Computed values

Compound & Space group & Case & Functional & Remark & Result \\
\hline
ZnGe2SiO5 & P3m1 & - & rVV10 & without LO-TO splitting & top optical phonon 685 cm⁻¹ \\
Fe2PtNi & No. 65 & - & PBE & - & net moment 1.6 μB per atom \\
TiTaO4 & No. 31 & (100) plane strained biaxially by +2% & PBE & - & longest distance from O to its first shell of neighbours 2.159 Å; strain normal to the (100) plane -1.439 % \\
ordered CuIn0.5Ga0.5O2 & No. 164 & (10-10) plane strained biaxially by +1% & PBE & - & energy relative to the unstrained cell 2.032 meV/atom; mean in-plane stress, positive in tension 2.674 GPa \\